DFT results

[r2SCAN+rVV10] bilayer MoSSe with the S–S interface (Se–Mo–S/S–Mo–Se) and AbA BcB stacking, at -4% biaxial strain, sites lettered from the bottom, anions in capitals (remark: not checked against measurements): electron transfer from the bottom layer to the top layer = 1.67 ×10¹² cm⁻²